Calculated properties

| formula | symmetry | case | theory | γ_surf [J m-2] |
|---|---|---|---|---|
| (011)-oriented LiNbN2 surface | Pnma | - | r2SCAN | 0.8 |
| MgAg7Zn4 | P-1 | (120) surface | r2SCAN | 0.9 |